formula	system	functional	remark	core-level Ru 3d5/2 binding energy (from the Fermi level, calibrated to one measured line) [eV]	core-level Ru 3d5/2 binding-energy shift (relative to the substrate's own line) [eV]
clean Ru(0001)	surface Ru atom (bonded to 9 Ru, and to 2 C and W of the adsorbate; 0.1 Å above the adsorbate-free surface's top heavy atom) beside intact adsorbed W(CO)6, coverage = 0.99/nm2	PBEsol ΔSCF on r²SCAN+rVV10 geometries	its lab check passed, but had no case like this; at best metastable, as a reacted form is lower	279.79	-0.20